Simulation summary

transition-state theory with Eckart tunneling on PW6B95-D3(BJ)//ωB97X-D3(BJ) gives gas-phase ligand exchange between TiF4 and AlH3 to form TiHF3 and AlH2F (remark: not checked against measurements; in ωB97M-V at 300 °C it's limited by collisions, so only an upper bound; overstated, as the saddle lies below the reactants) a base-10 logarithm of the limiting high-pressure rate constant k_∞ in cm³ molecule⁻¹ s⁻¹ at 100 °C of -9.5, a base-10 logarithm of the limiting high-pressure rate constant k_∞ in cm³ molecule⁻¹ s⁻¹ at 200 °C of -9.4, a base-10 logarithm of the limiting high-pressure rate constant k_∞ in cm³ molecule⁻¹ s⁻¹ at 300 °C of -9.4 and a base-10 logarithm of the limiting high-pressure rate constant k_∞ in cm³ molecule⁻¹ s⁻¹ at 400 °C of -9.3. scalar-relativistic r2SCAN gives an isolated pair of neutral Y and Bi atoms (lowest electronic state found, spin-unrestricted) a N↑ − N↓ at 0.8 Å separation of 2, a N↑ − N↓ at 0.9 Å separation of 2, a N↑ − N↓ at 1 Å separation of 2, a N↑ − N↓ at 1.1 Å separation of 2, a N↑ − N↓ at 1.2 Å separation of 2 and a N↑ − N↓ at 1.3 Å separation of 2. ωB97X-D3(BJ) predicts that gaseous RuO4⁻ (doublet, anion of: ruthenium tetroxide) has a Hirshfeld charge q(Ru) of 0.82 e, a q_Hirshfeld per O atom of -0.46 e, a Hirshfeld spin population ρ_spin(Ru) of 0.53 and a Hirshfeld spin on each O of 0.12. HSE06-D3(BJ)//r2SCAN+rVV10 predicts that bis(2,4-dimethylpentadienyl)ruthenium adsorbed on a-Si3N4 surface bearing 4.3 NH2 groups and 4.3 NH groups per nm² (1.16 nm² cell) (remark: not checked against measurements; one patch of a glass that a learned potential made; the slab has a lower form) has a molecular ΔE_ads (negative for binding) of -1.01 eV. LDA on r2SCAN+rVV10 geometries gives FE BaTiO3 (tetragonal, P4mm, (001) orientation) between the Co-terminated faces of two CoAl(001) electrodes shorted together (17 cation planes thick, ending in BaO, CsCl-type CoAl strained to fit the film, abrupt single-domain model) (remark: not checked against measurements; sensitive to spin; carriers spilled into the film in r2SCAN+rVV10, so barriers and fields reflect a pinned band edge, not the interface) an out-of-plane electric field in the film (negative when opposite to the polarization) of -1.8 MV/cm. RPBE//rev-vdW-DF2 gives the reaction MoH2Cp2* → MoH2(cyclo[CCHCHCHCH])(Cp)* + H* on Mo/N-terminated β-Mo2N(001) (remark: it probably has a faster way to split) an activation energy (E_a) relative to the adsorbed reactant state of 0.65 eV and a transition-state energy referenced to the vapor-phase reactant of -0.67 eV. r2SCAN+rVV10//rev-vdW-DF2 gives NH2NH* → NH2N* + H* on Mo(111) (remark: the same calculation in rev-vdW-DF2 missed its lab check) an activation energy (E_a) relative to the adsorbed reactant state of 1.12 eV. r²SCAN predicts that Ti-site Cu (CuTi) in Pb2ZrTiO6 (R3m) (remark: the spin is unsure) has a number of unpaired electrons (q = -1) of 2, a number of unpaired electrons (q = -2) of 1 and a number of unpaired electrons (q = -3) of 0.0.